{"compound": "CdHg₄ZnSe₃Te₃", "space_group": "#8", "method": "GGA-PBEsol", "formation energy referenced to the Cm phases of Cd₅ZnSe₃Te₃ and Hg₅ZnSe₃Te₃ [meV/atom]": -3.104}